DFT results

ordered MgSnSe1.5Te0.5 [Cm, monoclinic] ((100) biaxial strain, ε∥ = -3%, ε⊥ = 0) was studied in r2SCAN meta-GGA, where its mean distance to the nearest neighbour equals 2.795 Å, its shortest distance from Sn to its first shell of neighbours equals 2.893 Å and its longest distance from Sn to its first shell of neighbours equals 3.077 Å.